Calculated properties

According to ωB97M-V/SMD//B3LYP-D4 with 12 explicit outer waters and a learned potential's vibrations, the aqueous conversion of [Fe(C8H4O4)(H2O)4]⁺ (octahedral, sextet, ligand bound by 2 carboxyl O) to [Fe(C8H5O4)(OH)(H2O)4]⁺ (octahedral, sextet, ligand bound by 1 carboxyl O, protonated at carboxyl O) (balanced by liquid water; ligand, in any protonation state: phthalate) (remark: not checked against measurements; unsure by about 10 kJ/mol) has a standard Gibbs energy change at 25 °C of 11.0 kJ/mol. At the LC-ωPBE-D3(BJ)/SMD//B3LYP-D4 with no outer waters level, the aqueous conversion of [Ca(SO4)(H2O)7] (square antiprismatic, singlet, ligand bound by 1 sulfuryl O) to [Ca(SO4)(H2O)6] (capped trigonal prismatic, singlet, ligand bound by 1 sulfuryl O) (balanced by liquid water; ligand, in any protonation state: sulfate) (remark: not checked against measurements) shows a standard Gibbs energy change at 25 °C of -10.0 kJ/mol. At the ωB97M-V/SMD//B3LYP-D4 with no outer waters level, the aqueous conversion of [Ba(C4H4O6)(H2O)6] (distorted tricapped trigonal prismatic, singlet, ligand bound by 2 alcohol OH and 1 carboxyl O, protonated at coordinated alcohol O ×2) to [Ba(C4H4O6)(H2O)7] (bicapped square antiprismatic, singlet, ligand bound by 2 alcohol OH and 1 carboxyl O, protonated at coordinated alcohol O ×2) (balanced by liquid water; ligand, in any protonation state: L-tartrate) (remark: not checked against measurements) shows a standard Gibbs energy change at 25 °C of 19.0 kJ/mol. According to ωB97M-V/SMD//B3LYP-D4 with 12 explicit outer waters and a learned potential's vibrations, the aqueous conversion of [Ca(C2H5O7P2)(H2O)6]⁻ (pentagonal bipyramidal, singlet, ligand bound by 1 phosphoryl O, protonated at alcohol O and phosphoryl O) to [Ca(C2H5O7P2)(H2O)7]⁻ (square antiprismatic, singlet, ligand bound by 1 phosphoryl O, protonated at alcohol O and phosphoryl O) (balanced by liquid water; ligand, in any protonation state: 1-hydroxyethane-1,1-diphosphonate) (remark: not checked against measurements; unsure by about 10 kJ/mol) has a standard Gibbs energy change at 25 °C of 4.0 kJ/mol.